Calculated properties

InYLa2O6 (P21/c, #14) by r²SCAN -> gap slope with pressure 46.1 meV/GPa, theoretical gap slope with log volume -6.93 eV, hydrostatic bulk modulus 150 GPa
VAgK2Se4 (Fddd, #70) by r2SCAN+rVV10 -> mean Bader basin volume (K) 21.8 Å³, mean Bader basin volume (Ag) 22.7 Å³, mean Bader basin volume (V) 10.6 Å³, mean Bader basin volume (Se) 36.7 Å³